Within ωB97M-V//ωB97X-D3(BJ), the gas-phase dissociation AlHBr2⁺ → AlBr2 + H⁺ (remark: not checked against measurements) is found to have an E_diss at 0 K of 6.68 eV.
Within ωB97M-V//ωB97X-D3(BJ), the gas-phase dissociation Mg(OAc)2⁺ (rearranged) → Mg(OAc)⁺ + OAc (remark: not checked against measurements) is found to have an E_diss at 0 K of 2.36 eV.
Within ωB97M-V//ωB97X-D3(BJ), anion dissociation (AsS₂⁻ → AsS + S⁻, gas phase) (remark: not checked against measurements) is found to have an E_diss at 0 K of 3.74 eV.
Within ωB97M-V//ωB97X-D3(BJ), the gas-phase dissociation EtCOMe⁺ → CH3CH2C(O)CH2⁺ (rearranged) + H (parent molecule: 2-butanone) (remark: not checked against measurements) is found to have an E_diss at 0 K of 1.31 eV.
the gas-phase dissociation CuCl(vtms)⁻ → Cu(vtms)⁻ (as loosely held pieces) + Cl (vtms: vinyltrimethylsilane) was studied in ωB97M-V//ωB97X-D3(BJ) (remark: not checked against measurements), where its E_diss at 0 K equals 4.93 eV.
the gas-phase dissociation Mo(MeCp)⁻ → Mo⁻ + MeCp was studied in ωB97M-V//ωB97X-D3(BJ) (remark: not checked against measurements), where its E_diss at 0 K equals 2.56 eV.
the gas-phase dissociation Ni(CO)2(thf)⁺ → Ni(CO)2⁺ + THF (thf: tetrahydrofuran) was studied in ωB97M-V//ωB97X-D3(BJ) (remark: not checked against measurements; the double hybrid and the other functionals disagree), where its E_diss at 0 K equals 1.80 eV.
the gas-phase dissociation SbCl2(NHMe)⁺ → SbCl(NHMe)⁺ + Cl was studied in ωB97M-V//ωB97X-D3(BJ) (remark: not checked against measurements; the ion is at best metastable), where its E_diss at 0 K equals 1.89 eV.
the reaction Ni(OH)₂⁺(g) → Ni(OH)(g) + OH⁺(g) was studied in ωB97M-V//ωB97X-D3(BJ) (remark: not checked against measurements), where its E_diss at 0 K equals 6.75 eV.
removal of one neutral bromine atom from gaseous ZrCl₂Br₂⁻ to leave ZrCl₂Br⁻ was studied in ωB97M-V//ωB97X-D3(BJ) (remark: not checked against measurements; a ground state's spin is unsure; spin-contaminated), where its E_diss at 0 K equals 4.44 eV.
the gas-phase dissociation Al(NEt2)3⁻ → Al(NEt2)2⁻ + NEt2 was studied in ωB97M-V//ωB97X-D3(BJ) (remark: not checked against measurements; the ion is at best metastable), where its E_diss at 0 K equals 2.45 eV.
the gas-phase dissociation nOctSH⁻ (in loosely held pieces) → CH3CH2CH2CH2CH2CH2CH2 + CH2SH⁻ (parent molecule: 1-octanethiol) was studied in ωB97M-V//ωB97X-D3(BJ) (remark: not checked against measurements; the ion is at best metastable), where its E_diss at 0 K equals 2.47 eV.
Within ωB97M-V//ωB97X-D3(BJ), the reaction AgCl(N₂)⁺(g) → AgCl(g) + N₂⁺(g) (remark: not checked against measurements) is found to have an E_diss at 0 K of 6.71 eV.
Within ωB97M-V//ωB97X-D3(BJ), anion dissociation (GeBrI₂⁻ → GeI₂ + Br⁻, gas phase) (remark: not checked against measurements) is found to have an E_diss at 0 K of 2.17 eV.
the gas-phase dissociation Nb(O)Me3⁺ → NbMe3 + O⁺ was studied in ωB97M-V//ωB97X-D3(BJ) (remark: not checked against measurements), where its E_diss at 0 K equals 12.42 eV.
the gas-phase dissociation Ru(acac)2(CO)⁻ → Ru(acac)(CO)⁻ + acac (acac: acetylacetonato) was studied in ωB97M-V//ωB97X-D3(BJ) (remark: not checked against measurements; a ground state's spin is unsure), where its E_diss at 0 K equals 3.66 eV.
Within ωB97M-V//ωB97X-D3(BJ), the gas-phase reaction Sb(SiH₃)₃⁻ → Sb(SiH₃)₂ + SiH₃⁻ (remark: not checked against measurements) is found to have an E_diss at 0 K of 1.34 eV.
the gas-phase dissociation AsH2(NEtMe)⁺ → AsH(NEtMe) + H⁺ was studied in ωB97M-V//ωB97X-D3(BJ) (remark: not checked against measurements; the ion is at best metastable), where its E_diss at 0 K equals 8.61 eV.
Within ωB97M-V//ωB97X-D3(BJ), the gas-phase reaction SnH₂(OH)⁻ → SnH₂ + OH⁻ (remark: not checked against measurements) is found to have an E_diss at 0 K of 3.08 eV.
the gas-phase dissociation SnH3(OiPr)⁻ → SnH3⁻ + OiPr was studied in ωB97M-V//ωB97X-D3(BJ) (remark: not checked against measurements), where its E_diss at 0 K equals 1.45 eV.
the gas-phase dissociation CH2NMe2⁺ → CH3N(CH)CH3⁺ + H (parent molecule: dimethylaminomethyl radical) was studied in ωB97M-V//ωB97X-D3(BJ) (remark: not checked against measurements), where its E_diss at 0 K equals 4.98 eV.
the reaction IF₃⁺(g) → IF₂⁺(g) + F(g) was studied in ωB97M-V//ωB97X-D3(BJ) (remark: not checked against measurements), where its E_diss at 0 K equals 1.73 eV.
Within ωB97M-V//ωB97X-D3(BJ), loss of CO from gas-phase MnCl(CO)₃⁺ to form MnCl(CO)₂⁺ (remark: not checked against measurements; far from the other functionals) is found to have an E_diss at 0 K of 0.74 eV.
the gas-phase dissociation SnCl3(OMe)⁻ → SnCl3 + OCH3⁻ was studied in ωB97M-V//ωB97X-D3(BJ) (remark: not checked against measurements), where its E_diss at 0 K equals 3.78 eV.
the reaction TeCl(NH₂)⁺(g) → TeCl(g) + NH₂⁺(g) was studied in ωB97M-V//ωB97X-D3(BJ) (remark: not checked against measurements), where its E_diss at 0 K equals 5.08 eV.
Within ωB97M-V//ωB97X-D3(BJ), the gas-phase dissociation CHClBr⁻ → CHBr⁻ + Cl (remark: not checked against measurements) is found to have an E_diss at 0 K of 3.76 eV.
the gas-phase dissociation 1-C4H8⁺ → CH3CH2CHCH⁺ (rearranged) + H (parent molecule: 1-butene) was studied in ωB97M-V//ωB97X-D3(BJ) (remark: not checked against measurements), where its E_diss at 0 K equals 2.47 eV.
the gas-phase release of a singly charged oxygen cation from CoOF₂⁺ to form CoF₂ was studied in ωB97M-V//ωB97X-D3(BJ) (remark: not checked against measurements; unsure, as CCSD(T) disagrees; spin-contaminated; lacks the spin-orbit correction), where its E_diss at 0 K equals 3.46 eV.
Within ωB97M-V//ωB97X-D3(BJ), the gas-phase dissociation CH2FCHF⁺ → CHF=CHF + H⁺ (parent molecule: 1,2-difluoroethyl radical) (remark: not checked against measurements) is found to have an E_diss at 0 K of 6.67 eV.
the gas-phase dissociation SeMe(iPr)⁻ (in loosely held pieces) → Se(iPr) + CH3⁻ was studied in ωB97M-V//ωB97X-D3(BJ) (remark: not checked against measurements; the ion is at best metastable), where its E_diss at 0 K equals 2.01 eV.
Within ωB97M-V//ωB97X-D3(BJ), the gas-phase dissociation SiBrI⁻ → SiBr⁻ + I (remark: not checked against measurements) is found to have an E_diss at 0 K of 3.18 eV.
Within ωB97M-V//ωB97X-D3(BJ), the gas-phase dissociation GaMe2(NSi2H6)⁻ → GaMe2 + NSi2H6⁻ (remark: not checked against measurements) is found to have an E_diss at 0 K of 1.64 eV.